formula	functional	remark	result
Zn diffusion along the Σ13 (31-40)[0001] symmetric tilt grain boundary in hcp Ru	DFT-PBEsol	the same calculation in r2SCAN missed its lab check	activation energy including any defect formation (along [0001]) 3.06 eV; activation energy including any defect formation (along [5-720]) 3.00 eV; activation energy in the easiest direction minus the bulk's -1.98 eV; activation energy in the easiest direction minus the bulk's, plus the segregation energy -2.81 eV
GB diffusion of Pb in the Σ5 (310)[001] symmetric tilt GB of fcc Rh	DFT-r2SCAN	this method missed its lab check	activation energy including any defect formation (along [001]) 2.15 eV; activation energy including any defect formation (along [1-30]) 2.35 eV
diffusive transport of tantalum in the bulk of molybdenum	DFT-r2SCAN	this method missed its lab check	activation energy including any defect formation 4.49 eV
diffusive transport of niobium in the bulk of iridium	DFT-PBEsol	the same calculation in r2SCAN missed its lab check	activation energy including any defect formation 4.72 eV